First-principles data

| Crystal | Symmetry | System | Functional | Remark | Result |
|---|---|---|---|---|---|
| hydroxylated monoclinic ZrO2(-111), with 2.3 terminal OH, 2.3 bridging OH and 2.3 H2O per nm² | - | reaction O-H* + MoO2Cl2 → O-MoO2Cl* + HCl (first ligand exchange), 1.33 nm² cell | rev-vdW-DF2//r2SCAN+rVV10 | not checked against measurements; other bonds change too | E(separated products) − E(separated reactants) -1.09 eV; energy change on going from infinitely separated reactants to surface-bound products, before any desorb -1.56 eV; ΔE_des (gaseous product) 0.47 eV |
| Ru(0001) surface with a 1/4 ML p(2×2) oxygen adlayer in hcp hollow sites | - | C atom (bonded to 2 H, N and C; C-N 1.46 Å, C-C 1.53 Å; one of 5 alike) of intact adsorbed Hf(NEt2)4, coverage 0.57 per nm² | r2SCAN ΔSCF on r2SCAN+rVV10 geometries | its lab check passed, but had no case like this; a charge-transfer final state, so the main line may lie higher | C 1s core-level binding energy (CLBE, Fermi-level reference, aligned to one measured peak) 285.42 eV |
| Ir(111) with a quarter monolayer of O adsorbed at fcc hollows in a (2×2) pattern | - | O atom (in C3CoNO4; bonded to C; O-C 1.13 Å) of reacted Co(CO)3(NO) (split into C2CoNO3 (on Ir) and CO (on Ir and O)), coverage 0.98 per nm² | r2SCAN ΔSCF on r2SCAN+rVV10 geometries | its lab check passed, but had no case like this; other products may be lower; a charge-transfer final state, so the main line may lie higher | O 1s core-level binding energy (CLBE, Fermi-level reference, aligned to one measured peak) 532.84 eV |
| a-GaZnO (Ga:Zn = 5:1) | - | O atom (of a hydroxyl; neighbours Ga at 1.85 Å (which has 4 O), Zn at 2.12 Å (4 O); H at 0.982 Å; 0.98 Å from the defect) at interstitial H (charge +1; as a hydroxyl; nearest metals Ga at 2.3 Å, Zn at 2.4 Å, Zn at 2.8 Å, Ga at 3.0 Å and Ga at 3.3 Å) | r²SCAN | not checked against measurements; a learned potential made the glass; without the cell's charged background, about 0.2 eV higher per unit of positive charge; with the core hole its sign may differ | O 1s binding energy shift in the initial-state approximation, relative to the O mean in the pristine film 0.50 eV; ΔE_B(O 1s, initial state) with respect to the same site in the defect-free cell 0.95 eV |
| the product complex of the gas-phase abstraction Rh(EtCp)(chd) + F → Rh(cyclo[CH2CHCHCHCHCH])(EtCp) + HF | - | doublet; chd: 1,3-cyclohexadiene | PW6B95-D3(BJ)//ωB97X-D3(BJ) | not checked against measurements | enthalpy change from the free reactants at 298 K -256.9 kJ/mol |
| trinickel silicide | Pm-3m, #221 | Ga replacing Ni (Ga_Ni) | optB86b-vdW on r2SCAN geometries | not checked against measurements | dissolution energy of Ga with elemental bulk Ga and Ni as reference states 0.19 eV |
| orthorhombic antimony triselenide | Pnma, #62 | interstitial P atom (P_i) | DD-RSH-CAM | this charge state isn't settled | nearest-neighbor P-Se distance (charge state +3) 2.21 Å; nearest-neighbor P-Se distance (charge state +1) 2.25 Å; nearest-neighbor P-Se distance (charge state -1) 2.19 Å; nearest-neighbor P-Se distance (charge state -3) 2.30 Å |
| zircon (ZrSiO4) | - | W replacing Zr (W_Zr) | r2SCAN with HSE06 band edges | such peaks were too low in GaN | emission peak energy for radiative electron capture in charge state +2 2.93 eV |
| a-GaZnO (Ga:Zn = 1:2) | - | O atom (neighbours Ga at 1.89 Å (which has 4 O), Ga at 1.90 Å (4 O), Zn at 2.07 Å (4 O)), defect-free, quenched sample 7 | r2SCAN ΔSCF | not checked against measurements; a learned potential made the glass | ΔBE(O 1s) relative to the O mean in the defect-free film 0.26 eV |
| Ti(CH3NCH2)(N(CH3)2)2Cp adsorbed on Si/Ti-terminated C54-TiSi2(131) (axes a < b < c) | - | - | optB88-vdW//rev-vdW-DF2 | the same calculation in rev-vdW-DF2 missed its lab check; a bond is so stretched that an adsorbate may be little more than its pieces | formation energy taking Ti(s), CH4(g), NH3(g) and H2(g) as the reference states 6.74 eV |
| cation–anion codoped Pca2₁ Hf0.5Zr0.5O2 (Y on 6.25% of cation sites, H on 3.12% of anion sites) | - | stress-free, one quasi-random Hf15Zr15Y2O62H2 cell, lowest unconstrained path found for polarization reversal in 32 formula units | DFT-LDA | not checked against measurements | activation barrier for ferroelectric switching 44.9 meV per formula unit |
| InGaZnO4 in non-crystalline form | - | reaction Ga-O + HBr → Ga-Br + H-O of one molecule with one Ga-O bond, at one 1.84 Å bond picked as typical, with the attacked Ga bonded to 4 O, and the leaving O to 2 Ga and 1 Zn at angles of 118° and 122° to the bond | PBE0-D3(BJ) on r2SCAN+rVV10 geometries | a learned potential made the glass | calculated zone-centre energy gap of the cell prior to the molecule's arrival 3.24 eV |